Calculated properties

crystal, space group, case, theory, remark, defect formation energy [eV]
Au3NiLa2Ge4, P-4m2, "neutral Ge-site vacancy (V(Ge)) (site 2 of 3), 30-atom cell, from the pure elements", r²SCAN+SOC, doubtful: it includes the strain energy of another functional's geometry, 0.32
BaTeSe2, C2/c, "neutral antisite Te on the Se sublattice (Te(Se)), 32-atom cell, from the pure elements", WC, doubtful: it includes the strain energy of another functional's geometry, 0.39
Sn3Ge7Si6, Cm, "neutral antisite Si on the Ge sublattice (Si(Ge)) (site 1 of 7), 48-atom cell, from the pure elements", PET-OMAD-S (machine-learned potential), -, 0.06
Al3CoTa2, R-3m, "neutral antisite Al on the Ta sublattice (Al(Ta)), 24-atom cell, from the pure elements", PET-OMat-S (machine-learned potential), -, 0.98